First-principles data

Calculations on germanium-arsenic-tellurium glass (31 at.% Ge, 15 at.% As and 54 at.% Te) with r²SCAN+rVV10 (remark: a learned potential made the glass) yield a density of 5.328 g/cm^3, a Young's modulus of 23.3 GPa, an average number of nearest neighbors per atom of 2.78, an average distance between bonded atoms of 2.644 Å and an energy of formation from the elements of 0.0669 eV/atom.
With r²SCAN+rVV10, we obtain for Hf-Ti-Sr-O glass (cation ratio Hf:Ti:Sr = 50:30:20) (remark: a learned potential made the glass) a density of 6.966 g/cm^3, a Young's modulus of 114 GPa, a ⟨CN_cation⟩ of 6.37, an average distance between bonded atoms of 2.184 Å and an energy of formation from the elements of -3.57 eV/atom.
Calculations on La21.3Al17.1Hf4.3O39.5N17.8 glass with r²SCAN with HSE06's shift (remark: a learned potential made the glass) yield a computed optical band gap (Tauc) of 3.70 eV and an index of refraction at 633 nm of 2.139.
With r²SCAN+rVV10, we obtain for In-Sn-Zn-Al-O glass (cation ratio In:Sn:Zn:Al = 39:26:26:9) (remark: a learned potential made the glass) a density of 6.258 g/cm^3, a Young's modulus of 118 GPa, a ⟨CN_cation⟩ of 5.23, an average distance between bonded atoms of 2.072 Å and an energy of formation from the elements of -1.86 eV/atom.
With r²SCAN with HSE06's shift, we obtain for amorphous In18Ge9Te66S7 (remark: a learned potential made the glass) an index of refraction at 1550 nm of 4.169.
Calculations on silicon-selenium-sulfur glass (14 at.% Si, 42 at.% Se and 44 at.% S) with r2SCAN (remark: a learned potential made the glass) yield a static k value of 5.83.
With r²SCAN with HSE06's shift, we obtain for arsenic-sulfur glass (37 at.% As and 63 at.% S) (remark: a learned potential made the glass) an index of refraction at 1550 nm of 2.422.
Calculations on amorphous Al62B20Si18 oxynitride with 46% N with r²SCAN+rVV10 (remark: a learned potential made the glass) yield a density of 2.949 g/cm^3, a Young's modulus of 182 GPa, a ⟨CN_cation⟩ of 4.04, an average distance between bonded atoms of 1.765 Å and an energy of formation from the elements of -2.13 eV/atom.
With r²SCAN+rVV10, we obtain for Nb-Ta-Ti-Si-O glass (cation ratio Nb:Ta:Ti:Si = 40:30:23:7) (remark: a learned potential made the glass) a density of 5.139 g/cm^3, a Young's modulus of 79.4 GPa, a ⟨CN_cation⟩ of 5.43, an average distance between bonded atoms of 1.929 Å and an energy of formation from the elements of -2.98 eV/atom.
With HSE06, we obtain for Si18.2Y13.5Al7.9O44.1N16.3 glass (remark: a learned potential made the glass) a computed Eg including tail states of 4.49 eV.
With HSE06, we obtain for Al-Si-La-O glass (cation ratio Al:Si:La = 50:35:15) (remark: a learned potential made the glass) a computed Eg including tail states of 5.46 eV.
Calculations on In-Sn-W-O glass (cation ratio In:Sn:W = 53:27:20) with r2SCAN (remark: a learned potential made the glass) yield a static k value of 15.6.